compound, symmetry, lab value, functional, result
orthorhombic K2Au2TeSe, Pmmn, -, PBE, atomic volume 31 Å^3/atom
hexagonal Sb, P6/mmm, "Sb (amorphous, IV explosive): formation enthalpy 2.54 kcal/mol (298 K)", PBE, ΔEf 0.2 eV atom⁻¹